Simulation summary

We ran PBEsol on PbRu2S6 (P-31m) (at 4 GPa) and found that its volume is 18 Å³ per atom. Experiment gives Nb3Ge (Pm-3n) a band gap of 0 eV (A15, a metal, no gap). When A15 Nb3Ge (#223) is calculated with AM05, the theoretical band gap is 0.0 eV. We ran MACE-MPA-0 (machine-learned potential) on SrRhNiBiSb (#129) (+4.5% shear strain between [100] and [001]) and found that its energy relative to the unstrained cell is 3.354 meV/atom and its shear stress is 1.139 GPa. We ran OFR2 on Ta2Co (#140) (remark: doubtful: the average over energy may be far from the value at the Fermi level itself, and can even change the other way) and found that its density of states within about 0.2 eV of the Fermi level is 0.873 states/eV per atom. When TiNi5 (#12) is calculated with MEAM (force field), the bulk modulus is 163 GPa. We ran AM05 on C3Si2 (#74) and found that its density of states within about 0.2 eV of the Fermi level is 0.106 states/eV per atom. We ran PBEsol on YAgMo2O8 (#164) and found that its lowest optical phonon at the zone centre (negative if imaginary) is -46.76 cm⁻¹, its mean electronic relative permittivity is 3.777, its long-wavelength refractive index (mean over directions) is 1.943 and its birefringence (extraordinary less ordinary index) is -0.174. When LiCoC4O4 (#215) (at 6 GPa) is calculated with EV93, the theoretical smallest direct gap is 4.235 eV.